Simulation summary

* Cd-In-Al compound Cd₃In₂Al (Cmmm), (001) in-plane biaxial strain of -3.6%: BEEF-vdW near-Fermi-level density of states (DOS, window half-width ≈ 0.2 eV) 0.363 states/eV per atom
* V-Ni compound VNi₇ (P6̄m2): mBEEF near-Fermi-level density of states (DOS, window half-width ≈ 0.2 eV) 1.460 states/eV per atom
* Cu-Zn-Ga compound CuZnGa₂ (Cmcm), (010) in-plane biaxial strain of -1%: DFT (r2SCAN) near-Fermi-level density of states (DOS, window half-width ≈ 0.2 eV) 0.231 states/eV per atom, total energy per atom referenced to zero strain 1.756 meV/atom, average in-plane stress (tensile positive) -1.819 GPa
* Sc-Pd-Cu compound Sc₂PdCu (P4/mmm): DFT-PBEsol near-Fermi-level density of states (DOS, window half-width ≈ 0.2 eV) 0.710 states/eV per atom, ⟨vF⟩ 4.874 10⁵ m/s